{"compound": "RuSeS", "space_group": "Pmn2₁", "method": "DFT-r2SCAN", "ΔHf [eV/atom]": -0.57}
{"compound": "V₂MoAl", "space_group": "P4/mmm", "method": "DFT-r2SCAN", "ΔHf [eV/atom]": -0.20}
{"compound": "FeNi₃Ir₂", "space_group": "P1̄", "method": "DFT-r2SCAN", "ΔHf [eV/atom]": -0.03}
{"compound": "BaAuGa₂Sn", "space_group": "Imm2", "method": "DFT-r2SCAN", "ΔHf [eV/atom]": -0.58}